When Ag2Al2SSe3 (C2) (+3.6% strain along [100], no Poisson relaxation) is calculated with DFT (r2SCAN), the min. optical phonon freq. at Γ (imag. as negative) is 32.22 cm⁻¹, the ⟨ε_∞⟩ is 5.866 and the directionally averaged long-wavelength refractive index is 2.422.

We ran DFT (r2SCAN) on AlIrRhTi (I-4m2) and found that its min. optical phonon freq. at Γ (imag. as negative) is 141.6 cm⁻¹.

We ran DFT (PBEsol) on Ca2Ni2Zn (Immm) (under biaxial strain of +0.8% in the (100) plane) and found that its min. optical phonon freq. at Γ (imag. as negative) is 120.8 cm⁻¹.

We ran DFT (PBEsol) on BiInO3 (Pna21) (under biaxial strain of +1.5% in the (010) plane) (remark: without LO-TO splitting) and found that its highest optical phonon frequency at Γ is 560 cm⁻¹.